Calculated properties

When Al$_{2}$In$_{2}$PAsSb$_{2}$ (space group Cm) (-1.5% uniaxial strain along [100]) is calculated with BEEF-vdW (remark: without LO-TO splitting), the highest zone-center phonon frequency is 342 cm⁻¹.